Computed values

AgIBr₂ [C2/m, no. 12], zinc dopant on a silver site, 1 out of 8 | DFT (PBEsol) | substitutional energy: -0.45 eV
ZrS₂I₂, tellurium dopant on a sulfur site (site 2 of 2) in a sheet, 1 out of 12 | DFT (r2SCAN) | substitutional energy: 0.80 eV
L11 PtCu [R-3m, no. 166], bismuth dopant on a copper site, 1 out of 16 | MACE-MPA-0 (machine-learned potential) | substitutional energy: 0.83 eV
Mo₄Al₃ [I4/mmm, no. 139], manganese dopant on a molybdenum site (next to 6 Al and 8 Mo), 1 out of 20 | r²SCAN+rVV10 | substitutional energy: 0.63 eV
In₃Ga₅Sb₈ [P3m1, no. 156], lead dopant on a gallium site (site 1 of 5), 1 out of 15 | hybrid DFT (HSE06) (remark: doubtful: the k-mesh, or the interpolation on it, may be too coarse) | substitutional energy: 1.11 eV
CaTaAs₂ [R-3m, no. 166], lanthanum dopant on a calcium site, 1 out of 7 | optB88-vdW | substitutional energy: -0.17 eV
Sc₃VRu₄ [P4/mmm, no. 123], magnesium dopant on a scandium site (14-fold site), 1 out of 12 | PET-OMAD-S (machine-learned potential) | substitutional energy: 1.28 eV
Sr2N2I [C2/c], P substituting for N, 1 in 12 | hybrid DFT (HSE06) (remark: doubtful: the cells may differ in a second way, such as a distortion that only some of them made, so their differences needn't come from the stated change) | substitutional energy: -0.31 eV
NbW₃Se₅Te₃ [P3m1, no. 156], bromine dopant on a selenium site (site 3 of 5), 1 out of 15 | PET-OMAD-S (machine-learned potential) (remark: doubtful: it includes the strain energy of another functional's geometry) | substitutional energy: 1.04 eV
BaCuAs [P2₁3, no. 198], lanthanum dopant on a barium site, 1 out of 16 | DFT (r2SCAN) | substitutional energy: 0.40 eV
GeSi₅ [Cc, no. 9], phosphorus dopant on a silicon site (site 3 of 5), 1 out of 60 | DFT (r2SCAN) | substitutional energy: 0.30 eV
La₃Se₂S [P-3m1, no. 164], oxygen dopant on a sulfur site, 1 out of 4 | MACE-MPA-0 (machine-learned potential) | substitutional energy: -0.67 eV
LiNbO₂ [P6₃/mmc, no. 194], iron dopant on a niobium site, 1 out of 8 | DFT (r2SCAN) | substitutional energy: 3.26 eV
KBi₂NbO₆ [C2/c, no. 15], rubidium dopant on a potassium site, 1 out of 4 | OFR2 (remark: doubtful: it includes the strain energy of another functional's geometry) | substitutional energy: 0.11 eV
La₂PdCu₃Al₄ [C222, no. 21], silver dopant on a copper site (4-fold site), 1 out of 9 | DFT (PBEsol) | substitutional energy: -0.08 eV
L12 TaCo₃ [Pm-3m, no. 221], sodium dopant on a tantalum site, 1 out of 8 | rev-vdW-DF2 (remark: doubtful: it includes the strain energy of another functional's geometry) | substitutional energy: 4.77 eV
HfZrTaSi₆ [P2, no. 3], tungsten dopant on a tantalum site, 1 out of 4 | DFT (r2SCAN) | substitutional energy: 0.63 eV
Ba2F5 [Ibam], S substituting for F (site 2 of 3), 1 in 20 | vdW-DF2 (remark: doubtful: it includes the strain energy of another functional's geometry) | substitutional energy: -1.07 eV
Mg2SiO4 [P-3m1], Sb substituting for Si, 1 in 6 | DFT (r2SCAN) | substitutional energy: 7.09 eV
LiLa₂FeO₆ [R-3, no. 148], iridium dopant on an iron site, 1 out of 4 | mBEEF (remark: not the ground state; doubtful: it includes the strain energy of another functional's geometry) | substitutional energy: 2.23 eV
MgCd₅Se₆ [R3, no. 146], arsenic dopant on a selenium site (site 2 of 4), 1 out of 12 | PET-OMat-S (machine-learned potential) | substitutional energy: 1.79 eV
YRhGa [Pnma, no. 62], indium dopant on a gallium site, 1 out of 8 | vdW-DF (remark: doubtful: it includes the strain energy of another functional's geometry) | substitutional energy: 0.61 eV
Y₃AlN [Pm-3m, no. 221], germanium dopant on an aluminum site, 1 out of 7 | DFT (PBEsol) | substitutional energy: -0.59 eV
In8SeS7 [Pm], P substituting for S (site 1 of 7), 1 in 14 | DFT (r2SCAN) | substitutional energy: 2.32 eV
TiSi₄TaC₆ [P3m1, no. 156], gallium dopant on a silicon site (site 1 of 4), 1 out of 16 | DFT (r2SCAN) | substitutional energy: 1.15 eV
tau-MnAl, cadmium dopant on an aluminum site, 1 out of 16 | PET-OMat-S (machine-learned potential) | substitutional energy: 1.75 eV
La₁₂InSn₃ [P4/mmm, no. 123], gallium dopant on a tin site (site 1 of 2), 1 out of 6 | DFT (r2SCAN) | substitutional energy: 0.94 eV
orthorhombic La₂CoO₄ [Cmce, no. 64], nitrogen dopant on an oxygen site (6-fold site), 1 out of 16 | DFT (PBEsol) | substitutional energy: 2.75 eV
keithconnite (Pd₂₀Te₇), iodine dopant on a tellurium site (12-fold site), 1 out of 14 | DFT-LDA (remark: doubtful: it includes the strain energy of another functional's geometry) | substitutional energy: 0.94 eV
Y2AuZn3Ga4 [C222], Al substituting for Ga (site 1 of 3), 1 in 12 | DFT (PBEsol) | substitutional energy: 0.07 eV
CaTiNbIr₂ [I-4m2, no. 119], barium dopant on a calcium site, 1 out of 5 | r²SCAN+SOC (remark: doubtful: it includes the strain energy of another functional's geometry) | substitutional energy: 1.02 eV
RuIr₃ [I4/mmm, no. 139], palladium dopant on a ruthenium site, 1 out of 8 | DFT (PBEsol) (remark: doubtful) | substitutional energy: 0.46 eV